DFT results

Crystal, Symmetry, Functional, Result
SnRuMnNb, F4̄3m, DFT (r2SCAN), "unsigned on-site spin magnetic moment (Mn, w/ SOC) 3.46 μ_B; unsigned on-site spin magnetic moment (Ru, w/ SOC) 0.17 μ_B"
VNbTa₄, C2/m, DFT (r2SCAN), "unsigned on-site spin magnetic moment (V, w/ SOC) 1.45 μ_B"
Pt₂CoFe, I4/mmm, DFT (r2SCAN), "unsigned on-site spin magnetic moment (Fe, w/ SOC) 3.37 μ_B; unsigned on-site spin magnetic moment (Co, w/ SOC) 2.12 μ_B; unsigned on-site spin magnetic moment (Pt, w/ SOC) 0.38 μ_B; net spin magnetic moment including spin–orbit interaction 5.97 μB per formula unit"
IrNi₉Cr₂, P1̄, DFT (r2SCAN), "unsigned on-site spin magnetic moment (Cr, w/ SOC) 2.53 μ_B; net spin magnetic moment including spin–orbit interaction 4.68 μB per formula unit"
Pt₄NiMn₃, Cmmm, DFT (r2SCAN), "unsigned on-site spin magnetic moment (Mn, w/ SOC) 3.96 μ_B; unsigned on-site spin magnetic moment (Ni, w/ SOC) 0.85 μ_B; net spin magnetic moment including spin–orbit interaction 5.17 μB per formula unit"
Os₂NiTlO₈, P3̄, r²SCAN+U, "unsigned on-site spin magnetic moment (Ni, w/ SOC) 1.58 μ_B; unsigned on-site spin magnetic moment (Os, w/ SOC) 0.45 μ_B; net spin magnetic moment including spin–orbit interaction 0.93 μB per formula unit"
OsLa₂O₅, I4/m, DFT (r2SCAN), "unsigned on-site spin magnetic moment (Os, w/ SOC) 0.51 μ_B"
NpCoSr₂O₆, P2₁/c, r²SCAN+U, "unsigned on-site spin magnetic moment (Co, w/ SOC) 2.57 μ_B; unsigned on-site spin magnetic moment (Np, w/ SOC) 1.06 μ_B; net spin magnetic moment including spin–orbit interaction 3.95 μB per formula unit"